DFT results

| Compound | Case | Functional | Remark | Thermodynamic threshold (T = 0 K) [eV] |
|---|---|---|---|---|
| gas-phase dissociative electron attachment e⁻ + HfMeF → HfMe + F⁻ | - | r2SCAN-D4//ωB97X-D3(BJ) | not checked against measurements; the spin-orbit correction may lower a closed shell slightly too much | 3.66 |
| the gas-phase dissociative ionization e⁻ + Mo(PF3)2 → Mo(PF3) + PF3⁺ + 2 e⁻ | - | PBE0-D3(BJ)//ωB97X-D3(BJ) | not checked against measurements; a ground state's spin is unsure | 12.75 |
| dissociative attachment process e + CClBrI → I⁻ + CClBr in the gas phase | - | B2GP-PLYP-D3(BJ)//ωB97X-D3(BJ) | not checked against measurements | -1.15 |
| reaction PtBr(CO)2(g) + e⁻ → Pt(CO)2⁺(g) + Br⁻(g) + e⁻ | - | r2SCAN-D4//ωB97X-D3(BJ) | not checked against measurements | 7.84 |
| gas-phase dissociative ionization e⁻ + AlMe(Me-amd) → AlMe⁺ + Me-amd + 2 e⁻ | Me-amd: N,N'-dimethylacetamidinato | CCSD(T)//ωB97X-D3(BJ) | not checked against measurements | 11.23 |
| gas-phase dissociative ionization e⁻ + GeMe3(NMe2) → GeMe2(NMe2) + CH3⁺ + 2 e⁻ | - | B2GP-PLYP-D3(BJ)//ωB97X-D3(BJ) | not checked against measurements | 13.01 |
| the gas-phase ion-pair formation e⁻ + POF3 → PF3⁺ + O⁻ + e⁻ | - | ωB97M-V//ωB97X-D3(BJ) | not checked against measurements | 15.37 |
| reaction HOI(g) + e⁻ → IO⁺(g) + H⁻(g) + e⁻ | - | CCSD(T)//ωB97X-D3(BJ) | not checked against measurements | 13.09 |
| the gas-phase dissociative ionization e⁻ + ZnEt(OSiMe3) → ZnEt + OSiMe3⁺ (rearranged) + 2 e⁻ | - | r2SCAN-D4//ωB97X-D3(BJ) | not checked against measurements | 10.51 |
| gas-phase dissociative ionization e⁻ + GeHMeCl → GeHCl + CH3⁺ + 2 e⁻ | - | r2SCAN-D4//ωB97X-D3(BJ) | not checked against measurements | 11.92 |
| gas-phase dissociative ionization e⁻ + GaMe2Br → GaMe2⁺ + Br + 2 e⁻ | - | CCSD(T)//ωB97X-D3(BJ) | not checked against measurements | 10.09 |
| dissociative electron attachment to gas-phase SnS2 yielding SnS⁻ + S | - | CCSD(T)//ωB97X-D3(BJ) | not checked against measurements | 1.36 |
| reaction B(SH)(g) + e⁻ → B⁺(g) + SH(g) + 2e⁻ | - | B2GP-PLYP-D3(BJ)//ωB97X-D3(BJ) | not checked against measurements | 12.46 |
| gas-phase dissociative ionization e⁻ + MeCHO → HCO⁺ + CH3 + 2 e⁻ | parent molecule: acetaldehyde | r2SCAN-D4//ωB97X-D3(BJ) | - | 11.77 |
| dissociative electron attachment to gas-phase NbF2 yielding NbF⁻ + F | - | B2GP-PLYP-D3(BJ)//ωB97X-D3(BJ) | not checked against measurements; a ground state's spin is unsure | 5.83 |
| gas-phase dissociative ionization e⁻ + MoO2Cl(NEtMe) → MoOCl(NEtMe) + O⁺ + 2 e⁻ | - | r2SCAN-D4//ωB97X-D3(BJ) | not checked against measurements; a ground state's spin is unsure | 20.49 |
| GeH2⁻ formation from gaseous GeH2(GeH3) by electron-induced dipolar dissociation with loss of GeH3⁺ | - | PBE0-D3(BJ)//ωB97X-D3(BJ) | not checked against measurements | 8.87 |
| gas-phase ion-pair formation e⁻ + MoO2Cl(OtBu) → MoOCl(OtBu)⁺ + O⁻ + e⁻ | - | ωB97M-V//ωB97X-D3(BJ) | not checked against measurements | 12.59 |
| the gas-phase dissociative ionization e⁻ + BH(NEt2) → B(NEt2)⁺ + H + 2 e⁻ | - | r2SCAN-D4//ωB97X-D3(BJ) | not checked against measurements | 10.78 |
| gas-phase dissociative ionization e⁻ + MoO2(acac)2 → MoO(acac)2⁺ + O + 2 e⁻ | acac: acetylacetonato | B2GP-PLYP-D3(BJ)//ωB97X-D3(BJ) | not checked against measurements | 11.13 |
| breakup of a free Ga(NCO) molecule into atomic gallium and NCO⁻ on electron capture | - | ωB97M-V//ωB97X-D3(BJ) | not checked against measurements | 1.11 |
| the gas-phase ion-pair formation e⁻ + PdO → Pd⁺ + O⁻ + e⁻ | - | PBE0-D3(BJ)//ωB97X-D3(BJ) | not checked against measurements; includes a large, rough spin-orbit shift | 9.31 |
| gas-phase dissociative electron attachment e⁻ + BH2(OiPr) → BH(OiPr)⁻ + H | - | CCSD(T)//ωB97X-D3(BJ) | not checked against measurements | 4.26 |
| gas-phase dissociative electron attachment e⁻ + α-terpinene → C10H15⁻ (SMILES C[C](C)C1=CC=C(C)CC1) + H | parent molecule: 1-isopropyl-4-methyl-1,3-cyclohexadiene | r2SCAN-D4//ωB97X-D3(BJ) | not checked against measurements | 2.49 |
| gas-phase dissociative ionization e⁻ + n-C5H12 → nPr⁺ (rearranged) + C2H5 + 2 e⁻ | parent molecule: pentane | PBE0-D3(BJ)//ωB97X-D3(BJ) | - | 10.77 |
| dissociative attachment process e + OsO3F → F⁻ + OsO3 in the gas phase | - | CCSD(T)//ωB97X-D3(BJ) | not checked against measurements; some of this molecule's thresholds have a large triples correction | -0.81 |
| dissociative electron attachment to gas-phase MoCl3(NH2) yielding MoCl2(NH2)⁻ + Cl | - | CCSD(T)//ωB97X-D3(BJ) | not checked against measurements | 1.79 |
| dissociative electron attachment to gas-phase MoSCl3 yielding MoCl3⁻ + S | - | B2GP-PLYP-D3(BJ)//ωB97X-D3(BJ) | not checked against measurements | 2.02 |
| gas-phase dissociative electron attachment e⁻ + SiMe2F2 → SiMeF2⁻ + CH3 | - | B2GP-PLYP-D3(BJ)//ωB97X-D3(BJ) | not checked against measurements | 2.58 |
| the gas-phase dissociative electron attachment e⁻ + OsOF2 → OsOF + F⁻ | - | PBE0-D3(BJ)//ωB97X-D3(BJ) | not checked against measurements | 1.55 |
| gas-phase ion-pair formation e⁻ + AlMe3(NHMe2) → AlMe3⁻ + HNMe2⁺ + e⁻ | - | CCSD(T)//ωB97X-D3(BJ) | not checked against measurements | 9.55 |
| dissociative attachment process e + RuFCl3 → Cl⁻ + RuFCl2 in the gas phase | - | r2SCAN-D4//ωB97X-D3(BJ) | not checked against measurements; a ground state's spin is unsure | -1.11 |